{"compound": "rutile cell of 8 TiO2 formula units with 1 Ti replaced with Al and 1 H inserted interstitially", "system": "lowest-energy configuration found, (001) film under -2% biaxial strain, space group P1", "method": "LDA", "remark": "not checked against measurements", "deformation energy vs. the unstressed lattice [meV per formula unit]": 27.5, "avg. in-plane stress (tensile +, compressive −) [GPa]": -7.6}
{"compound": "Ruddlesden-Popper Sr2HfO4", "system": "(001) film at 0% biaxial strain, space group P42/ncm", "method": "GGA-PBEsol", "remark": "not checked against measurements", "deformation energy vs. the unstressed lattice [meV per formula unit]": 0.0, "avg. in-plane stress (tensile +, compressive −) [GPa]": 0.0}
{"compound": "Ruddlesden-Popper Sr2TiO4", "system": "(001) film at -2% biaxial strain, space group I4/mmm", "method": "r²SCAN+rVV10", "remark": "not checked against measurements", "deformation energy vs. the unstressed lattice [meV per formula unit]": 73.0, "avg. in-plane stress (tensile +, compressive −) [GPa]": -6.5}
{"compound": "Zr-doped SrTiO3 perovskite (1 Zr replacing Ti per 4 f.u.)", "system": "film orientation: (111), biaxial strain: 0%, SG: P1", "method": "r²SCAN+rVV10", "remark": "not checked against measurements; for one orientation of the dopants", "deformation energy vs. the unstressed lattice [meV per formula unit]": 1.7, "avg. in-plane stress (tensile +, compressive −) [GPa]": 0.1}
{"compound": "rutile cell of 8 TiO2 formula units with 1 Ti replaced with Al and 1 H inserted interstitially", "system": "lowest-energy configuration found, (101) film coherently strained to RuO2, space group P1", "method": "LDA", "remark": "not checked against measurements; for one orientation of the dopants", "deformation energy vs. the unstressed lattice [meV per formula unit]": 10.5, "avg. in-plane stress (tensile +, compressive −) [GPa]": -3.9, "film in-plane strain set through the basal cell parameter (positive in tension) [%]": -2.40, "in-plane film strain due to the mismatch in c (positive if tensile) [%]": 5.62}
{"compound": "Ruddlesden–Popper (RP) compound Ca3Zr2O7", "system": "(001) film at 0% biaxial strain, space group Cmc21", "method": "GGA-PBEsol", "remark": "not checked against measurements", "deformation energy vs. the unstressed lattice [meV per formula unit]": 30.0, "avg. in-plane stress (tensile +, compressive −) [GPa]": -0.1}
{"compound": "MgO with the sodium chloride structure", "system": "epitaxial (111) film fully strained on TiN, R-3m phase", "method": "LDA", "remark": "not checked against measurements; functionals give different space groups", "deformation energy vs. the unstressed lattice [meV per formula unit]": 0.4, "avg. in-plane stress (tensile +, compressive −) [GPa]": 1.2, "biaxial epitaxial strain η (negative = compressive, positive = tensile) [%]": 0.29}
{"compound": "rutile TiO2", "system": "film orientation: (001), biaxial strain: +1%, SG: I212121", "method": "r²SCAN+rVV10", "remark": "not checked against measurements; its symmetry isn't settled", "deformation energy vs. the unstressed lattice [meV per formula unit]": 7.5, "avg. in-plane stress (tensile +, compressive −) [GPa]": 3.5}
{"compound": "rutile TiO2 with 2 Al for Ti and 1 O vacancy in 8 formula units", "system": "lowest arrangement found, (110) film at -1% biaxial strain, space group Cm", "method": "r²SCAN+rVV10", "remark": "not checked against measurements", "deformation energy vs. the unstressed lattice [meV per formula unit]": 10.1, "avg. in-plane stress (tensile +, compressive −) [GPa]": -5.5}
{"compound": "TiO2 in the rutile structure with Al on 1 of the Ti sites and F on 1 of the O sites in 8 formula units", "system": "lowest-energy configuration found, (101) film coherently strained to IrO2, space group P1", "method": "GGA-PBEsol", "remark": "not checked against measurements; for one orientation of the dopants", "deformation energy vs. the unstressed lattice [meV per formula unit]": 8.1, "avg. in-plane stress (tensile +, compressive −) [GPa]": -2.5, "film in-plane strain set through the basal cell parameter (positive in tension) [%]": -2.40, "in-plane film strain due to the mismatch in c (positive if tensile) [%]": 7.49}
{"compound": "Ruddlesden–Popper (RP) compound Ca2TiO4", "system": "epitaxial (001) film, +2% in-plane biaxial strain, P42/ncm symmetry", "method": "GGA-PBEsol", "remark": "not checked against measurements", "deformation energy vs. the unstressed lattice [meV per formula unit]": 28.2, "avg. in-plane stress (tensile +, compressive −) [GPa]": 2.4}
{"compound": "anatase TiO2:Sn (1 Sn_Ti per 8 f.u.)", "system": "epitaxial (001) film, 0% in-plane biaxial strain, P-42m symmetry", "method": "GGA-PBEsol", "remark": "not checked against measurements", "deformation energy vs. the unstressed lattice [meV per formula unit]": 0.0, "avg. in-plane stress (tensile +, compressive −) [GPa]": 0.0}
{"compound": "SrHfO3 in its perovskite form", "system": "epitaxial (111) film, -2% in-plane biaxial strain, P21/c symmetry", "method": "GGA-PBEsol", "remark": "not checked against measurements", "deformation energy vs. the unstressed lattice [meV per formula unit]": 48.8, "avg. in-plane stress (tensile +, compressive −) [GPa]": -6.2}
{"compound": "Ba-doped SrTiO3 perovskite (1 Ba replacing Sr per 4 f.u.)", "system": "(111)-oriented film under +2% biaxial strain, space group Pm", "method": "GGA-PBEsol", "remark": "not checked against measurements; for one orientation of the dopants", "deformation energy vs. the unstressed lattice [meV per formula unit]": 44.5, "avg. in-plane stress (tensile +, compressive −) [GPa]": 5.7}
{"compound": "Ruddlesden–Popper (RP) compound Ca3Ti2O7", "system": "(001) film at -2% biaxial strain, space group Cmc21", "method": "r²SCAN+rVV10", "remark": "not checked against measurements", "deformation energy vs. the unstressed lattice [meV per formula unit]": 80.1, "avg. in-plane stress (tensile +, compressive −) [GPa]": -4.4}
{"compound": "rutile-structured TiO2 with 2 gallium substituted for titanium and 1 missing oxygen atom per 8 formula units", "system": "lowest-energy configuration found, (101) film coherently strained to MoO2, space group P1", "method": "r²SCAN+rVV10", "remark": "not checked against measurements; for one orientation of the dopants", "deformation energy vs. the unstressed lattice [meV per formula unit]": 89.7, "avg. in-plane stress (tensile +, compressive −) [GPa]": 10.0, "film in-plane strain set through the basal cell parameter (positive in tension) [%]": 5.84, "in-plane film strain due to the mismatch in c (positive if tensile) [%]": -6.49}
{"compound": "rutile-structured TiO2 with 2 aluminum substituted for titanium and 1 missing oxygen atom per 16 formula units", "system": "lowest arrangement found, (101) film strained 50% of the way to the lattice of RuO2, space group P1", "method": "r²SCAN+rVV10", "remark": "not checked against measurements; the rutile cell can't hold a distortion that may lower it; for one orientation of the dopants", "deformation energy vs. the unstressed lattice [meV per formula unit]": 2.2, "avg. in-plane stress (tensile +, compressive −) [GPa]": -1.7, "film in-plane strain set through the basal cell parameter (positive in tension) [%]": -1.12, "in-plane film strain due to the mismatch in c (positive if tensile) [%]": 2.81}
{"compound": "BaSnO3 in its perovskite form", "system": "(001) film at +2% biaxial strain, space group Fmmm", "method": "GGA-PBEsol", "remark": "not checked against measurements; its symmetry isn't settled", "deformation energy vs. the unstressed lattice [meV per formula unit]": 47.2, "avg. in-plane stress (tensile +, compressive −) [GPa]": 5.3}
{"compound": "GdScO3 in its perovskite form", "system": "epitaxial (001) film, -3% in-plane biaxial strain, P21/m symmetry", "method": "GGA-PBEsol", "remark": "not checked against measurements", "deformation energy vs. the unstressed lattice [meV per formula unit]": 107.0, "avg. in-plane stress (tensile +, compressive −) [GPa]": -9.4}
{"compound": "Ba-doped SrTiO3 perovskite (3 Ba replacing Sr per 4 f.u.)", "system": "lowest arrangement found, (001) film at +3% biaxial strain, space group Pmm2", "method": "GGA-PBEsol", "remark": "not checked against measurements; for one orientation of the dopants", "deformation energy vs. the unstressed lattice [meV per formula unit]": 46.7, "avg. in-plane stress (tensile +, compressive −) [GPa]": 4.0}
{"compound": "SrZrO3 in its perovskite form", "system": "Pnma phase, (001) film biaxially strained by +1%", "method": "r²SCAN+rVV10", "remark": "not checked against measurements", "deformation energy vs. the unstressed lattice [meV per formula unit]": 12.8, "avg. in-plane stress (tensile +, compressive −) [GPa]": 3.0}
{"compound": "rutile TiO2", "system": "(001)-oriented film strained by 50% of its lattice mismatch with RhO2, P42/mnm phase", "method": "r²SCAN+rVV10", "remark": "not checked against measurements", "deformation energy vs. the unstressed lattice [meV per formula unit]": 11.4, "avg. in-plane stress (tensile +, compressive −) [GPa]": -5.0, "biaxial epitaxial strain η (negative = compressive, positive = tensile) [%]": -1.22}
{"compound": "Ba-doped SrTiO3 perovskite (1 Ba replacing Sr per 4 f.u.)", "system": "(110) film clamped to the lattice of SrRuO3, space group Pm", "method": "GGA-PBEsol", "remark": "not checked against measurements; functionals give different space groups; for one orientation of the dopants", "deformation energy vs. the unstressed lattice [meV per formula unit]": 1.7, "avg. in-plane stress (tensile +, compressive −) [GPa]": -1.3, "biaxial epitaxial strain η (negative = compressive, positive = tensile) [%]": -0.45}
{"compound": "SrTiO3 in its perovskite form", "system": "(111)-oriented film under 0% biaxial strain, space group Cc", "method": "GGA-PBEsol", "remark": "not checked against measurements; its symmetry isn't settled", "deformation energy vs. the unstressed lattice [meV per formula unit]": 0.0, "avg. in-plane stress (tensile +, compressive −) [GPa]": -0.2}